First-principles data

With r²SCAN+rVV10, we obtain for AsSe2 [C2, monoclinic] an energy per unit area required to peel a layer from the bulk of 17.9 meV Å⁻², an E_exf of 96 meV per atom, a monolayer ionization potential of 5.47 eV and a single-layer electron affinity of 3.47 eV.
Calculations on the B-Sc pair (B(Al)–Sc(Al)) in wurtzite aluminium nitride with HSE06 hybrid DFT yield a spin magnetic moment in the +1 charge state of 1 Bohr magnetons, a spin magnetic moment in the 0 charge state of 0 Bohr magnetons and a spin magnetic moment in the -1 charge state of 1 Bohr magnetons.